According to r²SCAN on r²SCAN+rVV10 geometries, the adsorbed product of the step O-SiMe2(NMe2)* + H2O → O-SiMe2(OH)* + HNMe2 (earlier: SiMe2(NMe2)2 binds at O-H and loses NMe2 as HNMe2) on (101) face of alpha-cristobalite SiO₂ carrying 4.9 hydroxyls per square nanometre as single silanols (coverage 0.61 per nm²) (remark: the product may have lower forms) has a change in the vacuum energy level from the adsorbate-free to the adsorbate-covered surface of -0.27 eV.